Simulation summary

According to ωB97M-V/SMD//B3LYP-D4, the intermediate in the aqueous oxidation of the Si-H bond of Si(SiH3)F2-H (a cluster model of silicon) by H2SO5 (3 further explicit waters, etchant at 1 mol/L, its parts already together, multistep oxidation; at this point: adduct) has a Wiberg bond index (WBI) for the Si-H bond to the departing group of 0.84, a central Si atomic charge (IAO) of 1.31 e, a leaving-hydrogen IAO charge of -0.21 e and a WBI(Si–O, new bond) of 0.41.

At the ωB97M-V/SMD//B3LYP-D4 level, the third transition state in the aqueous cleavage of the Si-H bond of SiH2(NH2)-H (a cluster model of hydrogen-rich nitride or polysilazane) by HF (3 further explicit waters, etchant at 1 mol/L, associative path; at this point: Si-H breaks and 3 H transfers) shows a Wiberg bond index (WBI) for the Si-H bond to the departing group of 0.51, a central Si atomic charge (IAO) of 1.19 e and a leaving-hydrogen IAO charge of -0.31 e.

At the ωB97M-V/SMD//B3LYP-D4 level, the transition state in the aqueous cleavage of the Si-H bond of SiH2(SiH3)-H (a cluster model of silicon) by acid hydrolysis with H3O⁺ (3 further explicit waters, etchant at 1 mol/L, direct path with no adduct; at this point: Si-O forms, Si-H breaks and 2 H transfers) shows a Wiberg bond index (WBI) for the Si-H bond to the departing group of 0.42, a central Si atomic charge (IAO) of 0.59 e, a leaving-hydrogen IAO charge of -0.20 e and a Wiberg bond order (WBO) of the forming silicon–oxygen bond of 0.33.